Calculated properties

We ran LAK on r2SCAN geometries on an O atom (bonded to 1 In, 1 Ga and 2 Zn; to 1 In, 1 Ga and 1 Zn without the defect; 3.12 Å from the defect) at an O vacancy holding one H (charge -1; as H on metal; the missing O was bonded to 2 In and 2 Zn; nearest metals Zn at 1.9 Å, In at 2.0 Å, In at 2.5 Å, Zn at 2.8 Å and In at 3.5 Å) in melt-quenched amorphous InGaZnO4 (quench rate 270 K/ps) (remark: such values missed their lab check; a learned potential made the glass; metals trap two of the electrons, and in HSE06 such forms are almost never as stable as charge +1; includes a lasting rearrangement of the glass) and found that its oxygen-17 quadrupolar coupling C_Q is 2.71 MHz.